We ran rev-vdW-DF2 on the band of the O-H stretch of weakly hydrogen-bonded OH bonded to Hf and Si (one mode per cell) at the reacting site after the step Hf-O-H* + TiCl4 → Hf-O-TiCl3* + HCl (earlier: HfCl4 binds at O-H and loses Cl as HCl, then H2O replaces the grafted group's Cl with OH, releasing HCl (three times)) on α-cristobalite SiO2(101) surface with 4.9 single silanol groups per nm² (simulation cell of 1.6 nm²) (remark: not checked against measurements; the product may have lower forms) and found that its per-cell infrared absorption intensity for light polarized normal to the surface is 2.6 km/mol.